Computed values

r2SCAN+rVV10 run on Cd4Zn4S7Se (#156), Ga-for-Zn substitution (site 3 of 4), 1 in 12 (remark: doubtful: it includes the strain energy of another functional's geometry) finished: energy of substitution = 1.57 eV
r2SCAN+SOC run on Ta3Si5C8 (#6), B-for-Si substitution (site 3 of 5), 1 in 10 (remark: doubtful: it includes the strain energy of another functional's geometry) finished: energy of substitution = 1.28 eV
r²SCAN run on hexagonal Ga2S3 (P61), Cd substituting for Ga (site 2 of 2), 1 in 12 finished: energy of substitution = 1.22 eV
GGA-PBEsol run on Nb3B2 (#127), Ga-for-Nb substitution (12-fold site), 1 in 18 finished: energy of substitution = 0.65 eV
TM run on La3AlO (#63), Zr-for-La substitution (15-fold site), 1 in 18 (remark: doubtful: it includes the strain energy of another functional's geometry) finished: energy of substitution = 0.41 eV
GGA-PBEsol run on FeGa (#166), Bi-for-Ga substitution (site 1 of 3), 1 in 13 finished: energy of substitution = 2.63 eV
optPBE-vdW run on Ti5Si3 (P63/mcm), Ag substituting for Ti (8-fold site), 1 in 30 (remark: doubtful: it includes the strain energy of another functional's geometry) finished: energy of substitution = 2.46 eV
vdW-DF2 run on Hf2Pt2Se3Te5 (P1), Fe substituting for Pt (site 2 of 2), 1 in 4 (remark: doubtful: it includes the strain energy of another functional's geometry) finished: energy of substitution = 0.71 eV
HSE06 run on wolframite-type indium vanadate (#13), Ti-for-In substitution, 1 in 4 finished: energy of substitution = -4.69 eV
HSE06 run on V3Fe (#223), Cr-for-Fe substitution, 1 in 8 finished: energy of substitution = 0.60 eV
r²SCAN run on Y8AuGe5 (#82), As-for-Ge substitution (site 1 of 2), 1 in 10 finished: energy of substitution = -1.32 eV
rVV10 run on Bi2InSb3Te9 (#156), Zr-for-Bi substitution (site 1 of 2), 1 in 6 finished: energy of substitution = -1.19 eV